Simulation summary

We ran r2SCAN on δ-Pd2Al3 and found that its elongation of the equilibrium shape is 1.08, its flatness of the equilibrium shape is 1, its mean surface energy of the equilibrium shape is 1.46 J/m², its formation energy of a 5 nm particle is -0.616 eV per atom and its sphericity of the equilibrium shape is 0.92.